First-principles data

[r²SCAN] Ir3Ge2P2 (space group P21/c): per-atom electron population of the occupied Ir(5d) states = 7.9, occupied Ir 5d band centre relative to EF = -3.75 eV, per-atom electron population of the occupied Ge(4s) states = 1.5, occupied Ge 4s band centre relative to EF = -8.89 eV, per-atom electron population of the occupied Ge(4p) states = 2.6, occupied Ge 4p band centre relative to EF = -3.82 eV